Calculated properties

formula & case & theory & remark & result \\
\hline
AlCl3 on hydroxylated α-Al2O3(0001) with 15.3 bridging OH per nm² & adsorbed without dissociation, 0.73/nm² & ωB97M-V//r2SCAN+rVV10 & not checked against measurements & adsorption energy E_ads, with ½ E(Al2Cl6) as the adsorbate reference -1.90 eV \\
Pca2_1 Hf0.5Zr0.5O2 (011) slab in vacuum (8 cation layers) & polar axis along c, alternating Hf and Zr planes, 3 H2O adsorbed on each surface and 1 H⁺ transferred from the positive to the negative surface per 37 Å² cell & one-shot HSE06 on r2SCAN+rVV10 orbitals and geometries & this method missed its lab check; sensitive to the arrangement of H; the k-mesh can miss a band edge & bulk-referenced ionization potential of the positively polarized surface 7.28 eV; ionization energy from the bulk VBM at the negative polar surface 6.45 eV \\